{"formula": "low-density a-InGaZnO₄ (ρ = 4.75 g/cm³)", "case": "Ga atom (bonded to 4 O; 3.64 Å from the defect) at an O vacancy (charge 0; the missing O was bonded to 1 In and 2 Ga; nearest metals In at 1.6 Å, Ga at 1.6 Å, Ga at 2.5 Å, Ga at 3.3 Å and Ga at 3.6 Å)", "xc": "HSE06 on r²SCAN geometries", "remark": "such values missed their lab check; a learned potential made the glass; includes a lasting rearrangement of the glass", "nuclear quadrupole coupling constant C_Q of ⁷¹Ga [MHz]": -16.2}